Computed values

Compound & Symmetry & Case & Method & Density of states within about 0.4 eV of the Fermi energy [states/eV per atom] & Degree of spin polarisation around EF [%] & Maximum local spin moment [μ_B] \\
\hline
monoclinic VNbCr₂O₈ & P2/m & using the Ti₂NbVO₈ cell parameters & AM05 & 0.334 & 94.76 & 2.387 \\